Simulation summary

formula, system, method, remark, result
hydrogenated amorphous Si network (H12Si108) in which 10% of the atoms are H, "reaction Si-H + H2O → Si-OH + H2 of one molecule with one Si-H bond, at one 1.5 Å bond picked for a low product, with the attacked Si bonded to 1 H and 3 Si, and the leaving H to 1 Si", PBE0-D3(BJ) on r2SCAN+rVV10 geometries, "barely checked against measurements; a learned potential made the glass; some cells of the glass have a lower form; probably about 0.2 eV too low, to judge by coupled cluster on molecules", transition state energy E_TS (referenced to the free gas and pristine glass) 1.32 eV
a-HfO2, "reaction Hf-O + H2O → Hf-OH + H-O of one molecule with one Hf-O bond, at a typical 2.48 Å bond making Hf–O–Hf angles of 96° and 138°, target Hf bonded to 7 O, leaving O to 3 Hf", PBE0-D3(BJ) on r2SCAN+rVV10 geometries, "barely checked against measurements; a learned potential made the glass; other bonds change too; probably about 0.2 eV too low, to judge by coupled cluster on molecules; the search is unsure in glasses with a metal; includes a lasting rearrangement of the glass", transition state energy E_TS (referenced to the free gas and pristine glass) 2.77 eV
α-cristobalite SiO2(101) with 4.9 single silanols per nm², "reaction O-Zr(C5H5)(NMe2)2* + O3 → O-Zr(NMe2)2(C5H5O3)* (oxidant's insertion; following O-H* + ZrCp(NMe2)3 → O-Zr(C5H5)(NMe2)2* + HNMe2; the grafted Zr is bonded to one O of the surface), 1.63 nm² cell", r2SCAN+rVV10, not checked against measurements; one determinant describes ozone poorly, E_TS − E(separated reactants) -0.23 eV; barrier for the reverse reaction 0.66 eV
Cu2O(100) with 5.6 bridging OH per nm² (a model of copper's native oxide), "reaction Hf(NMe2)4 → Hf(NMe2)3* + NMe2* (Hf(NMe2)4 = tetrakis(dimethylamido)hafnium) at a full inhibitor layer of butylphosphonic acid (bound by BuPO3H2 + OH* → PC4H10O3* + H2O; 5.6 per nm²), 1.43 nm² cell", r2SCAN+rVV10, "not checked against measurements; a surface atom is drawn up, over an unknown barrier; an inhibitor lifts off the surface, over an unknown barrier; from a constrained structure, not a true saddle; includes a rearrangement of the surface; its electronic state is in doubt", energy of the transition state with respect to the separated reactants 6.03 eV; activation barrier from the adsorbed state 6.59 eV
amorphous Ta2O5 with 4.7 OH/nm², "reaction [C4H9S]* + Ru(EtCp)2 → EtCp* + [C4H9S]Ru(EtCp) (Ru(EtCp)2 = bis(ethylcyclopentadienyl)ruthenium) at a full inhibitor layer of butanethiol (bound by BuSH + OH* → C4H9S* + H2O; 3.1 per nm²), in-plane cell area 1.27 nm²", optB88-vdW//r2SCAN+rVV10, "not checked against measurements; from a constrained structure, not a true saddle; one patch of a glass that a learned potential made; the slab has a lower form", energy of the transition state with respect to the separated reactants 1.85 eV; activation barrier from the adsorbed state 2.92 eV
amorphous Al2O3 with 7.2 OH per nm², "reaction Mo(C6H6)2 → Mo(C6H6)* + C6H6 at a full inhibitor layer of acetylacetone (enol) (bound by Hacac + OH* → C5H7O2* + H2O; 3.6 per nm²), less one molecule per cell,, 1.11 nm² cell", optB88-vdW//r2SCAN+rVV10, "not checked against measurements; a lower path may exist; a structure isn't fully relaxed; from a constrained structure, not a true saddle; one patch of a glass that a learned potential made; the constraint may raise the top; the slab has a lower form; the true top may be higher", "energy of the transition state with respect to the separated reactants 1.55 eV; E_TS(inhibited) − E_TS(uninhibited), each at its best site 0.93 eV"
amorphous SiOCN with 11% H (modelled as Si40O40N18C10H14), "reaction Si-O + H2 → Si-H + H-O of one molecule with one Si-O bond, at one 1.63 Å bond picked as typical, with the attacked Si bonded to 2 O, 1 N and 1 C, and the leaving O to 2 Si at an angle of 126° to the bond", r2SCAN on r2SCAN+rVV10 geometries, "barely checked against measurements; the glass is a bond-switching model; probably about 0.2 eV too low, to judge by coupled cluster on molecules; the attacked bond doesn't fully break", transition state energy E_TS (referenced to the free gas and pristine glass) 2.88 eV; activation energy relative to the molecule's lowest-energy state next to the bond 2.90 eV
a-SiCN:H with 39 at.% H (modeled as Si36N22C28H54), "reaction Si-H + H2S → Si-SH + H2 of one molecule with one Si-H bond, for a single site chosen for its low-energy transition state, bond length 1.5 Å, the Si under attack bound to 2 H, 1 N and 1 C and the departing H to 1 Si", r2SCAN+rVV10, "barely checked against measurements; the glass is a bond-switching model; probably about 0.2 eV too low, to judge by coupled cluster on molecules", transition state energy E_TS (referenced to the free gas and pristine glass) 1.33 eV; activation energy relative to the molecule's lowest-energy state next to the bond 1.77 eV